When Rb2NaNiF6 (I4/mmm, No. 139) is calculated with r2SCAN+U, the Curie Weiss temperature is 1.1 K.

When RhTiF6 (P-1, No. 2) is calculated with r2SCAN+U, the Curie Weiss temperature is -17 K.